When Zn substituting for Ga in Mg3GaSn4 (Pmmm) (1 in 4) is calculated with LDA (remark: doubtful), the density of states within about 0.4 eV of the Fermi energy is 0.396 states/eV per atom. When the (11-20) surface of ordered Mg0.25Zn0.75Rh (R-3m, no. 166) (4.2 Å thin film) is calculated with r2SCAN, the surface energy per unit area is 1.8 J/m². When the (001) surface of ScAgTe2 (P-421m, no. 113) (9.1 Å thin film) is calculated with HSE06, the surface energy per unit area is 0.3 J/m². We ran HSE06 on the (100) surface of FePd3Cu (Cmcm, no. 63) (5.8 Å thin film) and found that its calculated bandgap is 0.0 eV. We ran HSE06 on a Mn-on-Ge substitution (Mn_Ge) in copper germanium selenide (Cm, no. 8) (site fraction 1/5) and found that its density of states within about 0.4 eV of the Fermi energy is 0.196 states/eV per atom, its spin polarisation in the vicinity of the Fermi level is 33.23 %, its total magnetization of the cell is 3.598 Bohr magnetons and its maximum atom-resolved spin moment is 4.191 Bohr magnetons. We ran r2SCAN on the (100) surface of Cd4MnS4Se (I-4) (13.8 Å film) and found that its VBM depth below vacuum is 5.6 eV. We ran SCAN+rVV10 on AlB2-type scandium diboride and found that its density of states within about 0.4 eV of the Fermi energy is 0.275 states/eV per atom. When GaAl5P3Sb3 (Pmm2) is calculated with LAK (remark: doubtful: it includes the strain energy of another functional's geometry), the ΔH_f is -0.4 eV/atom.